First-principles data

DFT-r2SCAN run on Ca2Rh3CuGe4 (P-4m2) finished: plasma energy ħω_p = 4.34 eV, RMS Fermi velocity = 4.79 ×10⁵ m/s, bulk resistivity × electron mean free path = 13.2 ×10⁻¹⁶ Ω m², ω_p,min = 2.99 eV, largest intraband plasma frequency = 4.88 eV, electrical resistivity times electron mean free path (ρ·λ) for transport along the best axis = 10.4 ×10⁻¹⁶ Ω m²
DFT-r2SCAN run on NiPd5Cu4 (P4/mmm) finished: V/N = 13 Å³/atom
r²SCAN+U run on AuU(PO4)2 (C2/m) finished: magnetic moment = 0.0 μ_B/atom
DFT-r2SCAN run on YHfAl (P4/nmm) finished: formation energy per atom = -0.3 eV/atom
DFT-r2SCAN run on HfRuSi (P-62m), Ru-99 Mossbauer data finished: Ru IS vs. Ru metal = -0.23 mm/s, Ru quadrupole interaction eQV_zz = 0.27 mm/s, Ru-site V_zz = 3.47 ×10²¹ V/m², (V_xx − V_yy)/V_zz at the Ru site = 0.19
r²SCAN+U run on Rb2PbCoO4 (I-4) finished: hole effective density of states (Nv) at 300 K = 2.5e+20 cm⁻³, E(VB) − E(VB−1) in the spin channel of the valence-band maximum = 0.31 eV, energy separation between the spin-up and spin-down valence-band maxima = 0.05 eV
DFT-r2SCAN run on ScTaPd2Sn2 (Pmn21) finished: elastic stiffness constant C11 = 214 GPa, elastic stiffness constant C12 = 77.3 GPa, elastic stiffness constant C13 = 98.7 GPa, elastic stiffness constant C22 = 211 GPa, elastic stiffness constant C23 = 98.0 GPa, elastic stiffness constant C33 = 191 GPa
DFT-r2SCAN run on La2Ni3CuGe4 (P-4m2) finished: mean atoms-in-molecules (AIM) basin volume for La = 20.6 Å³, mean atoms-in-molecules (AIM) basin volume for Ni = 14.7 Å³, mean atoms-in-molecules (AIM) basin volume for Cu = 14.3 Å³, mean atoms-in-molecules (AIM) basin volume for Ge = 18.3 Å³
r²SCAN+rVV10 run on Sr2CuZn2Sb3 (P63/mmc) finished: crystallographic density D_x = 5.79 g/cm³
DFT-r2SCAN run on Ni6IrPd (P4/mmm) finished: magnetic moment = 0.8 μ_B/atom
r²SCAN+rVV10 run on Ba2MnAlS5 (Cmc21) finished: magnetic moment = 0.0 μ_B/atom
r²SCAN+U shifted to the HSE06 gap run on Sr2FeO3 (Immm) finished: computed onset energy in excess of the band gap E_g = 0.64 eV, direct absorption onset at α = 10 μm⁻¹ = 3.21 eV, 589 nm absorption coefficient due to k-conserving transitions = 0.00 per μm, theoretical maximum power conversion efficiency of a 0.5 μm thick solar cell from direct absorption = 3.6 %